HfMg2Li2Se5 (space group C2/m, #12) was studied in r2SCAN, of the electrons alone, where its refr. index equals 2.640 and its birefringence Δn equals 0.129.
lithium metaborate (space group Cmc2_1, #36) was studied in r2SCAN, of the electrons alone, at long wavelengths, where its refr. index equals 1.565 and its birefringence Δn equals 0.143.
TaTiInN4 (space group Ima2, #46) was studied in r2SCAN, of the electrons alone, at long wavelengths, where its refr. index equals 3.108 and its birefringence Δn equals 0.182.
Within r2SCAN, of the electrons alone, 2H-CuAlO2 (space group P63/mmc) is found to have a refr. index of 2.292 and a birefringence Δn of 0.359.
alpha-Na3PO4 (space group P-421c) was studied in r2SCAN, of the electrons alone, at long wavelengths, where its refr. index equals 1.504 and its birefringence Δn equals 0.001. Experiment gives it a refractive index of 1.508 (at 589 nm, greatest principal value).
Within r2SCAN, of the electrons alone, AlRbSi2Te6 (space group P1, #1) is found to have a refr. index of 2.642 and a birefringence Δn of 0.063.
Within r2SCAN, of the electrons alone, at long wavelengths, NaSbTe2 (space group R-3m, #166) is found to have a refr. index of 3.744 and a birefringence Δn of 1.380.
ZrHfSr2O6 (space group P2_1/m, #11) was studied in r2SCAN, of the electrons alone, at long wavelengths, where its refr. index equals 2.041 and its birefringence Δn equals 0.009.
Within r2SCAN, of the electrons alone, niobium dioxyfluoride (space group Pma2, #28) is found to have a refr. index of 2.065 and a birefringence Δn of 0.428.
Within r2SCAN, of the electrons alone, at long wavelengths, ScBiO2S (space group P3m1, #156) is found to have a refr. index of 2.750 and a birefringence Δn of 0.096.
Within r2SCAN, of the electrons alone, at long wavelengths, Ta2InTbO8 (space group P2, #3) is found to have a refr. index of 2.098 and a birefringence Δn of 0.088.
Li3YB2O6 (space group P2_1/c, #14) was studied in r2SCAN, of the electrons alone, at long wavelengths, where its refr. index equals 1.680 and its birefringence Δn equals 0.041.